First-principles data

formula; system; theory; remark; result
bare W(110) slab; "reaction Mo(cht)(CO)3 → C10H7MoO3* + H* (by C-H scission; Mo(cht)(CO)3 = tricarbonyl(cycloheptatriene)molybdenum) at a full inhibitor layer of aniline (bound by aniline → C6H6N* + ½ H2; 2.7 per nm²), 1.48 nm² cell"; rev-vdW-DF2//r²SCAN+rVV10; "not checked against measurements; from a constrained structure, not a true saddle"; "E_TS relative to the separated reactants 0.76 eV; activation energy E_a referenced to the adsorbed state 1.41 eV; ΔE_TS, inhibited minus uninhibited surface, each at its best site 6.01 eV"
bare Ir(111) slab; full inhibitor layer of (dimethylamino)trimethylsilane (bound by SiMe3(NMe2) → SiC5H14N* + ½ H2), 1.59 nm² cell, 1.9 molecules per nm²; RPBE//r²SCAN+rVV10; r2SCAN+rVV10 missed its lab check on layers' densities and losses; reaction energy per molecule, averaged over the layer 1.15 eV
bare Co(0001) slab; "reaction RuCp2 → C10H9Ru* + H* (by C-H scission; RuCp2 = bis(cyclopentadienyl)ruthenium), 0.84 nm² cell"; r²SCAN+rVV10; not checked against measurements; reaction energy from the separated reactants to the adsorbed products, with the surface annealed -1.42 eV
Si(100)-2×1:H, with a single H on every dimer atom; reaction Si-H* + Mo(NtBu)2(NMe2)2 → Si-(Mo(NtBu)2(NMe2)2·H)* (Mo(NtBu)2(NMe2)2 = bis(tert-butylimido)bis(dimethylamido)molybdenum), 2.36 nm² cell, gas at 10 Pa; transition-state theory on HSE06-D3(BJ)//r²SCAN+rVV10; "r2SCAN+rVV10 missed its lab check on sticking probabilities; with estimated vibrations"; log10 k_fwd (k_fwd in s⁻¹, adsorbed reactant) at 250 °C 2.5
amorphous WO3 with 4.1 OH per nm² (a model of tungsten's native oxide); "reaction O-H* + Ru(EtCp)2 → O-Ru(EtCp)* + EtCpH (Ru(EtCp)2 = bis(ethylcyclopentadienyl)ruthenium) at a full inhibitor layer of 3-hexyne (bound by hexyne + H* → C6H11*; 2.7 per nm²), less one molecule per cell,, 1.46 nm² cell"; optB88-vdW//r²SCAN+rVV10; "not checked against measurements; one patch of a glass that a learned potential made"; reaction energy to the adsorbed products, relative to the separated reactants 0.65 eV
bare Cu(111) slab; "dicarbonyl(cyclopentadienyl)(ethyl)ruthenium adsorbed on a full inhibitor layer of butanethiol (bound by BuSH → C4H9S* + ½ H2; 6.1 per nm²), 1.48 nm² cell, gas at 10 Pa"; transition-state theory on optB88-vdW//r²SCAN+rVV10; "not checked against measurements; with estimated vibrations"; log10 of the equilibrium fractional coverage by the intact molecule at 250 °C, ignoring reactions -9.6
bare TiN(100); "reaction [C4H11Si]* + Ru(tmm)(CO)3 → [C4H11Si]Ru(tmm)(CO)2* + CO (Ru(tmm)(CO)3 = tricarbonyl(trimethylenemethane)ruthenium) at a full inhibitor layer of butylsilane (bound by SiH3(nBu) → SiC4H11* + ½ H2; 5.6 per nm²), less one molecule per cell,, 1.78 nm² cell, gas at 10 Pa"; transition-state theory on r²SCAN+rVV10; "not checked against measurements; from a constrained structure, not a true saddle; the final products' energy is unknown; with estimated vibrations"; "log10 of net reaction events per site per second at 150 °C, disregarding competing reactions -51.0; log10 of net reaction events per site per second at 250 °C, disregarding competing reactions -41.7; log10 of net reaction events per site per second at 350 °C, disregarding competing reactions -35.4"
OH-terminated amorphous HfO₂ (6.7 OH nm⁻²); GaCl3 adsorbed, 1.19 nm² cell, gas at 10 Pa; transition-state theory on rev-vdW-DF2//r²SCAN+rVV10; "not checked against measurements; includes a surface proton's move; one patch of a glass that a learned potential made"; log10 of the equilibrium fractional coverage by the intact molecule at 250 °C, ignoring reactions 0.0
disordered RuO2 layer on Ru(0001), with 3.8 OH per nm² (a model of ruthenium's native oxide); "HfCl4 adsorbed on a full inhibitor layer of butanethiol (bound by BuSH + OH* → C4H9S* + H2O; 3.8 per nm²), less one molecule per cell,, 1.57 nm² cell, gas at 10 Pa"; transition-state theory on optB88-vdW//r²SCAN+rVV10; "not checked against measurements; its electronic state is in doubt; one patch of a glass that a learned potential made; the reference layer relaxed to a lower form; with estimated vibrations"; log10 of the equilibrium fractional coverage by the intact molecule at 250 °C, ignoring reactions -0.4
amorphous MoO₃ with 4.1 OH/nm² (model of the native oxide on Mo); "reaction [C5H5N]* + Ru(tmm)(CO)3 → [C5H5N]Ru(tmm)(CO)2* + CO (Ru(tmm)(CO)3 = tricarbonyl(trimethylenemethane)ruthenium) at a full inhibitor layer of pyridine (bound by pyridine → C5H4N* + H*; 2.0 per nm²), 1.46 nm² cell"; rev-vdW-DF2//r²SCAN+rVV10; "not checked against measurements; a structure isn't fully relaxed; one patch of a glass that a learned potential made"; reaction energy to the adsorbed products, relative to the separated reactants 1.09 eV
OH-terminated amorphous TiO₂ (4.1 OH nm⁻²); "reaction Ru(acac)2(CO)2 → RuC12H14O6* (in which its C bonds to the surface's O; Ru(acac)2(CO)2 = bis(acetylacetonato)dicarbonylruthenium), 1.46 nm² cell"; r²SCAN+rVV10; one patch of a glass that a learned potential made; "Bader partial charge on the reacting Ti atom in the transition-state structure 2.30 e; Bader partial charge on the reacting C atom in the transition-state structure 1.06 e"
bare Mo(110) slab; "reaction MoCl5 → MoCl4* + Cl* at a full inhibitor layer of iodoethane (bound by EtI → C2H5* + I*; 2.6 per nm²), less one molecule per cell,, 1.54 nm² cell, gas at 10 Pa"; transition-state theory on optB88-vdW//r²SCAN+rVV10; "not checked against measurements; an upper limit; its electronic state is in doubt; the inhibitors move aside, over an unknown barrier; with estimated vibrations"; "log10 of net reaction events per site per second at 250 °C, disregarding competing reactions 4.1; log10 of net reaction events per site per second at 400 °C, disregarding competing reactions 4.1; log10 of net reaction events per site per second at 550 °C, disregarding competing reactions 4.0"
CoSi₂(111) terminating in a Si-Co-Si sandwich layer, without adsorbates; "HfCl4 adsorbed on a full inhibitor layer of aniline (bound by aniline → C6H6N* + H*; 3.6 per nm²), 1.10 nm² cell"; transition-state theory on rev-vdW-DF2//r²SCAN+rVV10; "not checked against measurements; with estimated vibrations"; log10 of the first-order rate constant for molecular desorption in s⁻¹ at 150 °C 12.2
bare Ru(0001) slab; "MoO2Cl2 adsorbed on a full inhibitor layer of butanal (bound by butanal → C4H7O* + ½ H2; 3.8 per nm²), 1.57 nm² cell"; optB88-vdW//r²SCAN+rVV10; not checked against measurements; molecular E_ads, negative for exothermic adsorption -1.49 eV
amorphous SiO2 with 4.1 OH per nm²; "dicarbonyl(methylcyclopentadienyl)(nitrosyl)molybdenum adsorbed on a full inhibitor layer of bis(dimethylamino)dimethylsilane (bound by SiMe2(NMe2)2 + H* → SiC4H12N* + C2H7N; 2.1 per nm²), less one molecule per cell,, 1.45 nm² cell, gas at 10 Pa"; transition-state theory on optB88-vdW//r²SCAN+rVV10; "not checked against measurements; one patch of a glass that a learned potential made; the reference layer relaxed to a lower form; the slab has a lower form; with estimated vibrations"; log10 of the equilibrium fractional coverage by the intact molecule at 250 °C, ignoring reactions -5.1
OH/H-terminated Si₀.₅Ge₀.₅(100) (Si-OH and Ge-H on every dimer, alternating from side to side along the row); reaction Ge-H* + MoOCl4 → Ge-MoOCl3* + HCl, 1.22 nm² cell; optB88-vdW//r²SCAN+rVV10; "not checked against measurements; one random arrangement of the alloy"; "reaction energy to the adsorbed products, relative to the separated reactants -1.07 eV; overall reaction energy, separated reactants to separated products -1.02 eV; gaseous product desorption energy 0.06 eV"
bare cubic TaN(100), distorted; reaction Ta(NMe2)5 → Ta(NMe2)4* + NMe2* (Ta(NMe2)5 = pentakis(dimethylamido)tantalum), 1.54 nm² cell, gas at 10 Pa; transition-state theory on optB88-vdW//r²SCAN+rVV10; "r2SCAN+rVV10 missed its lab check on sticking probabilities; a higher saddle may lie on the way; a structure isn't fully relaxed; its electronic state is in doubt; the adsorbed molecule has a nearly broken bond; the ideal slab's distortion is peculiar to this cell; the saddle covers only part of the step; the saddle may be that of another motion"; "log10 of net reaction events per site per second at 150 °C, disregarding competing reactions 4.1; log10 of net reaction events per site per second at 250 °C, disregarding competing reactions 4.1; log10 of net reaction events per site per second at 350 °C, disregarding competing reactions 4.0; log10 of net reaction events per site per second at 450 °C, disregarding competing reactions 4.0"
β-Si₃N₄(0001) surface terminated with 6.0 Si-H and 6.0 NH groups per nm²; reaction Si-H* + Ru(tmm)(CO)3 → Si-Ru(CO)3(tmm·H)* (Ru(tmm)(CO)3 = tricarbonyl(trimethylenemethane)ruthenium), 1.50 nm² cell; ωB97M-V//r²SCAN+rVV10; "r2SCAN+rVV10 missed its lab check on barriers; from a constrained structure, not a true saddle"; "activation energy E_a referenced to the adsorbed state 2.68 eV; E_TS relative to the separated reactants 2.09 eV"
bare TiC(100) slab; reaction HfCp(NMe2)3 → Hf(C5H5)(NMe2)2* + NMe2* (HfCp(NMe2)3 = (cyclopentadienyl)tris(dimethylamido)hafnium), 1.21 nm² cell; r²SCAN+rVV10; "crowded by its periodic images; the saddle covers only part of the step; the saddle may be that of another motion"; "d_TS(Hf–N) of the bond cleaved in the reaction 3.84 angstrom; lower limit on the imaginary-mode wavenumber at the TS 288 cm-1; ZPE contribution to the energy of the transition state measured from the separated reactants 0.11 eV"
hydroxylated wurtzite ZnO(0001), with 5.6 bridging OH per nm²; bis(cyclopentadienyl)ruthenium adsorbed, 1.08 nm² cell; ωB97M-V//r²SCAN+rVV10; "not checked against measurements; the polar slab has an unscreened field"; molecular E_ads, negative for exothermic adsorption -0.82 eV
bare Rh(111) slab; "MoCl5 adsorbed on a full inhibitor layer of aniline (bound by aniline → C6H6N* + ½ H2; 3.0 per nm²), less one molecule per cell,, 0.99 nm² cell"; r²SCAN+rVV10; r2SCAN+rVV10's magnetism here may be an artefact; "shortest distance from the molecule's Mo to an inhibitor's N 2.26 angstrom; shortest Cl–Rh distance between the molecule and the surface (Cl in the molecule, Rh in the surface) 2.37 angstrom; h(Mo) of the precursor above the uppermost heavy atom of the unperturbed layer 1.5 angstrom; q_Bader of the adsorbed molecule -0.88 e"
bare Pt(111) slab; "tetrakis(dimethylamido)hafnium adsorbed on a full inhibitor layer of butylphosphonic acid (bound by BuPO3H2 → PC4H10O3* + ½ H2; 4.8 per nm²), less one molecule per cell,, 1.67 nm² cell"; transition-state theory on optB88-vdW//r²SCAN+rVV10; "not checked against measurements; the reference layer relaxed to a lower form; with estimated vibrations"; "Arrhenius parameter E_a of molecular desorption at 250 °C 1.54 eV; log10 of the first-order rate constant for molecular desorption in s⁻¹ at 150 °C 4.6; log10 of the first-order rate constant for molecular desorption in s⁻¹ at 250 °C 8.1; log10 of the first-order rate constant for molecular desorption in s⁻¹ at 350 °C 10.5"
OH-terminated amorphous Al₂O₃ (7.2 OH nm⁻²); "reaction O-H* + MoCl5 → O-MoCl4* + HCl at a full inhibitor layer of benzoic acid (bound by PhCOOH + OH* → C7H5O2* + H2O; 4.5 per nm²), less one molecule per cell,, 1.11 nm² cell"; optB88-vdW//r²SCAN+rVV10; "not checked against measurements; one patch of a glass that a learned potential made; other bonds change too; the slab has a lower form"; "reaction energy to the adsorbed products, relative to the separated reactants -1.19 eV; overall reaction energy, separated reactants to separated products -1.11 eV"
bare NiAl(110); reaction Ru(EtCp)2 → Ru(EtCp)* + EtCp* (Ru(EtCp)2 = bis(ethylcyclopentadienyl)ruthenium), 0.92 nm² cell; optB88-vdW//r²SCAN+rVV10; "r2SCAN+rVV10 missed its lab check on barriers; a lower path may exist; crowded by its periodic images"; "activation energy E_a referenced to the adsorbed state 1.91 eV; E_TS relative to the separated reactants 0.82 eV"